Calculated properties

cubic V₃Zn (Pm3̄n) was studied in r²SCAN, where its cell volume per atom equals 13.3 Å³ per atom. tetragonal Mo₂Ag₂Cu (I4mm) (at 8 GPa) was studied in optB88-vdW, where its cell volume per atom equals 14.9 Å³ per atom. Within HISS, hexagonal Be₂Nb (P6/mmm) is found to have a cell volume per atom of 11.4 Å³ per atom. Within PET-OMat-S (machine-learned potential), orthorhombic HfZr₃CN₃ (Pmm2) is found to have a cell volume per atom of 12.3 Å³ per atom.